Simulation summary

AgGa5S4Se4 (P-42m, no. 111), temp. 300 K by r2SCAN meta-GGA => heat-carrier mean free path (median) 29 nm, median velocity of the phonons responsible for heat conduction 1.7 km s⁻¹, median phonon scattering time for heat-carrying modes 15 ps
AgPdRhO4 (Imma), at 300 K by r2SCAN meta-GGA => heat-carrier mean free path (median) 13 nm, median velocity of the phonons responsible for heat conduction 2.2 km s⁻¹, median phonon scattering time for heat-carrying modes 6.0 ps
Mg2Te3O8 (C2/c), at 600 K by r2SCAN meta-GGA => heat-carrier mean free path (median) 12 nm, median velocity of the phonons responsible for heat conduction 2.3 km s⁻¹, median phonon scattering time for heat-carrying modes 4.7 ps
Cr3Mg2S8Y (R-3m, no. 166), temp. 300 K by r2SCAN meta-GGA => heat-carrier mean free path (median) 110 nm, median velocity of the phonons responsible for heat conduction 2.8 km s⁻¹, median phonon scattering time for heat-carrying modes 34 ps
MnGa4 (Im-3m), at 300 K by r2SCAN meta-GGA => heat-carrier mean free path (median) 24 nm, median velocity of the phonons responsible for heat conduction 2.5 km s⁻¹, median phonon scattering time for heat-carrying modes 11 ps
ZnInAlSe4 (I-4), at 300 K by r2SCAN+rVV10 => heat-carrier mean free path (median) 93 nm, median velocity of the phonons responsible for heat conduction 2.1 km s⁻¹, median phonon scattering time for heat-carrying modes 41 ps
YRhTeO6 (P-31c), at 600 K by r2SCAN meta-GGA => heat-carrier mean free path (median) 24 nm, median velocity of the phonons responsible for heat conduction 3.1 km s⁻¹, median phonon scattering time for heat-carrying modes 7.1 ps
O8Sn3Zn2 (P63mc, no. 186), temp. 600 K by r2SCAN meta-GGA => heat-carrier mean free path (median) 27 nm, median velocity of the phonons responsible for heat conduction 3.0 km s⁻¹, median phonon scattering time for heat-carrying modes 7.2 ps
ClH2LuO2 (P21/m, no. 11), temp. 300 K by r2SCAN+rVV10 => heat-carrier mean free path (median) 29 nm, median velocity of the phonons responsible for heat conduction 2.3 km s⁻¹, median phonon scattering time for heat-carrying modes 11 ps
Al7C3N3 (P63mc, no. 186), temp. 300 K by r2SCAN meta-GGA => heat-carrier mean free path (median) 60 nm, median velocity of the phonons responsible for heat conduction 5.1 km s⁻¹, median phonon scattering time for heat-carrying modes 11 ps
Ba2K3S6U (C2/m, no. 12), temp. 600 K by r2SCAN+rVV10 => heat-carrier mean free path (median) 12 nm, median velocity of the phonons responsible for heat conduction 2.0 km s⁻¹, median phonon scattering time for heat-carrying modes 5.3 ps
YCl3 (C2/m), at 300 K by r2SCAN+rVV10 => heat-carrier mean free path (median) 9.1 nm, median velocity of the phonons responsible for heat conduction 1.6 km s⁻¹, median phonon scattering time for heat-carrying modes 5.4 ps
IrO2 (P42/mnm, no. 136), temp. 600 K by r2SCAN meta-GGA => heat-carrier mean free path (median) 78 nm, median velocity of the phonons responsible for heat conduction 3.5 km s⁻¹, median phonon scattering time for heat-carrying modes 19 ps
Ba3Cu2Er2O10Pt (C2/m, no. 12), temp. 300 K by r2SCAN meta-GGA => heat-carrier mean free path (median) 41 nm, median velocity of the phonons responsible for heat conduction 2.4 km s⁻¹, median phonon scattering time for heat-carrying modes 13 ps
BaNiO2 (Cmcm), at 600 K by r2SCAN+U => heat-carrier mean free path (median) 4.1 nm, median velocity of the phonons responsible for heat conduction 3.0 km s⁻¹, median phonon scattering time for heat-carrying modes 1.1 ps
Y2ZrS5 (Pnma), at 600 K by r2SCAN meta-GGA => heat-carrier mean free path (median) 15 nm, median velocity of the phonons responsible for heat conduction 3.0 km s⁻¹, median phonon scattering time for heat-carrying modes 4.8 ps